DFT results

crystal	symmetry	method	calculated absorption threshold measured from the band-gap energy [eV]	direct absorption edge (α = 10 μm⁻¹) [eV]	absorption coefficient at 589 nm from direct transitions [per μm]	limiting efficiency of a 0.5-micrometre-thick solar cell based on the direct absorption spectrum [%]
defect stannite ZnIn2Se4	I-42m	r2SCAN+rVV10 shifted to the HSE06 gap	0.05	3.02	2.8	24.5